First-principles data

Within DFT (r2SCAN), a Ga atom (bonded to 4 O; 3.39 Å from the defect) at interstitial H (charge -1; as H on metal; nearest metals Zn at 1.8 Å, In at 2.0 Å, Zn at 2.1 Å, Ga at 3.1 Å and Ga at 3.4 Å) in amorphous InGaZnO4 (cooled at 3 K/ps) (remark: such values missed their lab check; a learned potential made the glass; usually not the lowest form at this charge; includes a lasting rearrangement of the glass) is found to have a C_Q(⁷¹Ga) of -16.0 MHz and a ηQ of 0.89.
Within HSE06 on r2SCAN geometries, a Ga atom (bonded to 4 O; 3.27 Å from the defect) at an O vacancy holding one H (charge -1; as H on metal; the missing O was bonded to 2 Ga and 1 Zn; nearest metals Ga at 1.9 Å, Zn at 1.9 Å, Ga at 2.4 Å, Zn at 3.2 Å and Ga at 3.3 Å) in amorphous gallium-zinc oxide (1:1 Ga:Zn) (remark: such values missed their lab check; a learned potential made the glass; metals trap two of the electrons, and in HSE06 such forms are almost never as stable as charge +1) is found to have a C_Q(⁷¹Ga) of 14.0 MHz.
Within LAK on r2SCAN geometries, a Ga atom (bonded to 5 O; 3.00 Å from the defect) at interstitial H (charge -1; as H on metal; nearest metals Ga at 1.5 Å, Ga at 2.3 Å, Ga at 3.0 Å, Ga at 3.4 Å and Ga at 3.5 Å) in amorphous form of Ga2O3 (remark: such values missed their lab check; a learned potential made the glass; usually not the lowest form at this charge; includes a lasting rearrangement of the glass) is found to have a C_Q(⁷¹Ga) of 5.8 MHz.